With LAK on r²SCAN geometries, we obtain for a Ga atom (neighbours O at 1.83, 1.89, 1.97, 1.99 and 2.02 Å; nearest metal Ga at 2.81 Å; 6.76 Å from the defect) at an O vacancy holding one H (charge 0; as H on metal; the missing O was bonded to 2 Ga and 1 Zn; nearest metals Zn at 1.8 Å, Ga at 2.0 Å, Ga at 2.8 Å, Ga at 3.7 Å and Ga at 4.0 Å) in low-density a-InGaZnO₄ model with ρ = 5.24 g·cm⁻³ (remark: not checked against measurements; a learned potential made the glass; the isotropic part lacks core polarization; this form is never the stable one in HSE06) an isotropic ⁶⁹Ga hyperfine coupling of 53.6 MHz, a principal ⁶⁹Ga hyperfine value (smallest in size) of 51.2 MHz, a principal ⁶⁹Ga hyperfine value (middle in size) of 52.2 MHz and a principal ⁶⁹Ga hyperfine value (largest in size) of 57.5 MHz.